First-principles data

1. orthorhombic UB$_2$C: DFT-r2SCAN ε$_2$ at 3 eV excluding the intraband (Drude) term 12, ε$_2$ at 5 eV excluding the intraband (Drude) term 8.3
2. trigonal NiAuGe$_2$ (P$\bar{3}$m1): DFT-r2SCAN ε$_2$ at 0.5 eV excluding the intraband (Drude) term 59, ε$_2$ at 0.75 eV excluding the intraband (Drude) term 43, ε$_2$ at 1 eV excluding the intraband (Drude) term 44, ε$_2$ at 1.25 eV excluding the intraband (Drude) term 33, ε$_2$ at 1.5 eV excluding the intraband (Drude) term 25, ε$_2$ at 2 eV excluding the intraband (Drude) term 21
3. tetragonal HfTi$_2$Nb (P4/mmm): DFT-r2SCAN ε$_2$ at 3 eV excluding the intraband (Drude) term 15, ε$_2$ at 5 eV excluding the intraband (Drude) term 11
4. monoclinic CuZn$_2$Ga$_8$ (C2/m): DFT-r2SCAN ε$_2$ at 3 eV excluding the intraband (Drude) term 14, ε$_2$ at 5 eV excluding the intraband (Drude) term 3.3
5. orthorhombic Ba$_2$In$_3$Ge (Pmm2): DFT-r2SCAN ε$_2$ at 0.5 eV excluding the intraband (Drude) term 20, ε$_2$ at 0.75 eV excluding the intraband (Drude) term 16, ε$_2$ at 1 eV excluding the intraband (Drude) term 11, ε$_2$ at 1.25 eV excluding the intraband (Drude) term 13, ε$_2$ at 1.5 eV excluding the intraband (Drude) term 18, ε$_2$ at 2 eV excluding the intraband (Drude) term 17
6. orthorhombic CeRh$_2$Sn (Amm2): DFT-r2SCAN ε$_2$ at 0.5 eV excluding the intraband (Drude) term 21, ε$_2$ at 0.75 eV excluding the intraband (Drude) term 29, ε$_2$ at 1 eV excluding the intraband (Drude) term 39, ε$_2$ at 1.25 eV excluding the intraband (Drude) term 33, ε$_2$ at 1.5 eV excluding the intraband (Drude) term 27, ε$_2$ at 2 eV excluding the intraband (Drude) term 30
7. monoclinic La$_2$Mg$_2$Ru (C2/c): DFT-r2SCAN ε$_2$ at 0.5 eV excluding the intraband (Drude) term 80, ε$_2$ at 0.75 eV excluding the intraband (Drude) term 46, ε$_2$ at 1 eV excluding the intraband (Drude) term 32, ε$_2$ at 1.25 eV excluding the intraband (Drude) term 27, ε$_2$ at 1.5 eV excluding the intraband (Drude) term 21, ε$_2$ at 2 eV excluding the intraband (Drude) term 19
8. GdRu3B2 (P6/mmm): DFT-r2SCAN ε$_2$ at 3 eV excluding the intraband (Drude) term 15, ε$_2$ at 5 eV excluding the intraband (Drude) term 8.2